Calculated properties

trigonal CaMg5As4 (space group P-3m1, trigonal); GGA-PBEsol (remark: doubtful); mean electronic relative permittivity 10.03; mean lattice thermal conductivity at 300 K 2.667 W/(m K); lattice thermal conductivity across the c axis at 300 K 2.684 W/(m K); lattice thermal conductivity along the c axis at 300 K 2.632 W/(m K); mean lattice thermal conductivity at 300 K with a single isotope of each element 2.685 W/(m K); long-wavelength refractive index (mean over directions) 3.167
rhombohedral LiLa2FeO6 (space group R-3, rhombohedral); r2SCAN+rVV10 (remark: not the ground state); largest spin moment on one atom 2.448 μB
tetragonal MoNi3Al2 (space group P4/mmm, tetragonal); r²SCAN; volume 12.1 Å³ per atom
tetragonal LaTeF (space group P4/nmm, tetragonal); PET-MAD-S 1.6 (machine-learned potential); volume 23.8 Å³ per atom
orthorhombic TiSiO4 (titanium orthosilicate) (space group Cmmm, orthorhombic), at 10 GPa; r²SCAN; volume 8.8 Å³ per atom
tetragonal Hf4PdAl (space group I422, tetragonal); PET-OMat-S (machine-learned potential); bulk modulus 114 GPa
tetragonal CuGa3As2Te2 (space group P-4m2, tetragonal), +0.5% biaxial strain in the (110) plane; HISS; volume 24.8 Å³ per atom
BaCaMgTe3 (space group Cmcm), +1.5% biaxial strain in the (100) plane; GGA-PBEsol (remark: without LO-TO splitting); top optical phonon 275 cm⁻¹